Calculated properties

monoclinic BaAsN (C2/m) by r²SCAN+rVV10 => colour CIELAB (L*) 56, colour CIELAB (a*) 12, colour CIELAB (b*) 5, colour CIELAB (C*) 13
tetragonal YCuP2 (P4/nmm) by r²SCAN => colour CIELAB (L*) 70, colour CIELAB (a*) 0.00, colour CIELAB (b*) 6, colour CIELAB (C*) 6
cubic HfZr6Zn (Pm-3) by r²SCAN => colour CIELAB (L*) 84, colour CIELAB (a*) -2, colour CIELAB (b*) 5, colour CIELAB (C*) 5
tetragonal La2Cu4GaGe3 (P-4m2) by r²SCAN => colour CIELAB (L*) 75, colour CIELAB (a*) 1, colour CIELAB (b*) 2, colour CIELAB (C*) 2
Nb2V3Pt (P63/mmc) by r²SCAN => colour CIELAB (L*) 82, colour CIELAB (a*) -1, colour CIELAB (b*) 2, colour CIELAB (C*) 3
CsCl-type EuCd by r²SCAN => colour CIELAB (L*) 73, colour CIELAB (a*) 3, colour CIELAB (b*) -5, colour CIELAB (C*) 5
monoclinic YSc3Ni2 (C2/m) by r²SCAN => colour CIELAB (L*) 75, colour CIELAB (a*) 1, colour CIELAB (b*) 2, colour CIELAB (C*) 2
trigonal YScNi2Ga2 (P-3m1) by r²SCAN => colour CIELAB (L*) 76, colour CIELAB (a*) 7, colour CIELAB (b*) 9, colour CIELAB (C*) 11
tetragonal NbMnSi (P4/nmm) by r²SCAN => colour CIELAB (L*) 78, colour CIELAB (a*) -1, colour CIELAB (b*) 4, colour CIELAB (C*) 4
La8As3NTe4 (R-3m) by r²SCAN+rVV10 => colour CIELAB (L*) 59, colour CIELAB (a*) -5, colour CIELAB (b*) -1, colour CIELAB (C*) 5
Ba2Pd4ZnSn3 (P-4m2) by r²SCAN => colour CIELAB (L*) 82, colour CIELAB (a*) -2, colour CIELAB (b*) 20, colour CIELAB (C*) 20
monoclinic Ca4Au5Si2 (P2/m) by r²SCAN => colour CIELAB (L*) 78, colour CIELAB (a*) -1, colour CIELAB (b*) 8, colour CIELAB (C*) 8
hexagonal MgAu2Ga2 (P63/mmc) by r²SCAN => colour CIELAB (L*) 87, colour CIELAB (a*) 3, colour CIELAB (b*) 3, colour CIELAB (C*) 4
monoclinic Ca2PdSb2 (C2/m) by r²SCAN+rVV10 => colour CIELAB (L*) 69, colour CIELAB (a*) 2, colour CIELAB (b*) -4, colour CIELAB (C*) 4
La2Zn3In2 (C2/m) by r²SCAN => colour CIELAB (L*) 81, colour CIELAB (a*) -1, colour CIELAB (b*) 4, colour CIELAB (C*) 5
rhombohedral BaAgIn2 (R-3m) by r²SCAN => colour CIELAB (L*) 70, colour CIELAB (a*) 7, colour CIELAB (b*) -2, colour CIELAB (C*) 7
tetragonal Ca5Cu2Ga (I4/mcm) by r²SCAN => colour CIELAB (L*) 84, colour CIELAB (a*) -1, colour CIELAB (b*) 2, colour CIELAB (C*) 2
Nb2RhIr9 (P4/mmm) by r²SCAN => colour CIELAB (L*) 85, colour CIELAB (a*) -1, colour CIELAB (b*) 1, colour CIELAB (C*) 2
hexagonal Y3Zr3Rh9Si2 (P-62m) by r²SCAN => colour CIELAB (L*) 76, colour CIELAB (a*) 2, colour CIELAB (b*) 4, colour CIELAB (C*) 5
monoclinic Cu5Te2S2 (C2/m) by r²SCAN => colour CIELAB (L*) 63, colour CIELAB (a*) 2, colour CIELAB (b*) 8, colour CIELAB (C*) 8
monoclinic NiPtSi2 (P21/m) by r²SCAN => colour CIELAB (L*) 73, colour CIELAB (a*) 0.00, colour CIELAB (b*) -1, colour CIELAB (C*) 1
NiRhGe2 (Pmc21) by r²SCAN => colour CIELAB (L*) 77, colour CIELAB (a*) 0.00, colour CIELAB (b*) 2, colour CIELAB (C*) 2
Ca2PtSn2 (C2/m) by r²SCAN => colour CIELAB (L*) 71, colour CIELAB (a*) 5, colour CIELAB (b*) -6, colour CIELAB (C*) 8
orthorhombic NiB (Pnma) by r²SCAN => colour CIELAB (L*) 75, colour CIELAB (a*) 0.00, colour CIELAB (b*) 2, colour CIELAB (C*) 2
monoclinic WMo (P21/m) by r²SCAN => colour CIELAB (L*) 80, colour CIELAB (a*) 0.00, colour CIELAB (b*) 1, colour CIELAB (C*) 1
tetragonal LaPdAl3 (I-4m2) by r²SCAN => colour CIELAB (L*) 76, colour CIELAB (a*) 0.00, colour CIELAB (b*) -5, colour CIELAB (C*) 5
tetragonal Ni4RhPt4 (I4/mmm) by r²SCAN => colour CIELAB (L*) 88, colour CIELAB (a*) -2, colour CIELAB (b*) 5, colour CIELAB (C*) 5
orthorhombic BaMg3In3 (Pmmn) by r²SCAN => colour CIELAB (L*) 85, colour CIELAB (a*) -1, colour CIELAB (b*) -4, colour CIELAB (C*) 4
tetragonal Ni3Zn (I4/mmm) by r²SCAN => colour CIELAB (L*) 86, colour CIELAB (a*) -1, colour CIELAB (b*) 6, colour CIELAB (C*) 6
monoclinic In6GaSn2 (C2/m) by r²SCAN => colour CIELAB (L*) 95, colour CIELAB (a*) 0.00, colour CIELAB (b*) 0.00, colour CIELAB (C*) 0.00
cubic Mg2RhPt (Fm-3m) by r²SCAN => colour CIELAB (L*) 84, colour CIELAB (a*) -3, colour CIELAB (b*) 10, colour CIELAB (C*) 11
orthorhombic La2Ni3 (Cmce) by r²SCAN => colour CIELAB (L*) 81, colour CIELAB (a*) 1, colour CIELAB (b*) 3, colour CIELAB (C*) 3